DFT results

Compound  Symmetry  System  Method  Remark  Lattice thermal conductivity along the a axis within a single 100 nm grain [W/(m·K)]  Intragranular κ_lat along the b axis (grain size 100 nm) [W/(m·K)]  κ_L along c in a single 100 nm grain [W/(m·K)]
AsP  R-3m  at 600 K  r²SCAN+rVV10  metallic, and in good metals electrons carry most of the heat; the lattice part leaves out scattering by electrons, so may be too high  9.5  9.5  0.38
6H-perovskite Ba₃FeRu₂O₉  -  at a temperature of 600 K  r²SCAN+U  metallic, and in good metals electrons carry most of the heat; the lattice part leaves out scattering by electrons, so may be too high  1.7  1.7  1.8
Ga2TaSbO8  Cmmm  at 600 K  r²SCAN  -  5.2  3.6  7.0
GdWO4Cl  C2/m  at 300 K  r²SCAN  -  1.3  1.3  1.6